DFT results

| compound | case | functional | remark | E_seg at the most stable segregation site, relative to a substitutional site in bulk TiN (negative if bound) [eV] |
|---|---|---|---|---|
| Al substituting for Ti at the Σ5 (310)[001] symmetric tilt grain boundary in rock-salt TiN | one solute atom per 0.57 nm² | RPBE | not checked against measurements | -0.05 |